DFT results

crystal & space group & system & functional & average electron effective mass [m_0] \\
\hline
monoclinic scandium indium aluminum nitride (Sc₃In₃AlN₇) & Cm & +3% biaxial strain in the (001) plane, other dimensions held & DFT-r2SCAN & 0.20 \\
Ge3Si3N8 & Imm2 & +1.5% uniaxial strain along [100] & DFT-PBE & 0.38 \\
trigonal ordered W₀.₇₅Mo₀.₂₅S₁.₅Se₀.₅ & P3m1 & +3% uniaxial strain along [11-20] & PBE+D3(BJ) & 0.64 \\
trigonal Zn₂Cd₄S₃Se₃ & P3m1 & - & DFT-PBEsol & 0.09 \\
Mn2TiSnO6 & R3 & - & LDA+U & 1.03 \\
tetragonal ordered K₀.₅Na₀.₅MgAs & P4mm & - & DFT (LDA) & 0.11 \\
NaYZr2O6 & Amm2 & - & r²SCAN+D3(BJ) & 0.51 \\
tetragonal BiOBr & - & - & DFT (LDA) & 0.37 \\
tetragonal YSi₂TaO₈ & I-4m2 & - & DFT-r2SCAN & 2.16 \\
tetragonal cesium indium titanium oxide (CsInTi₂O₆) & I-42m & at 4 GPa & DFT-PBE & 0.45 \\
InGa2AlO6 & Cm & - & DFT-PBEsol & 0.25 \\
ZnMgFeH6 & F-43m & - & DFT-PBE & 0.90 \\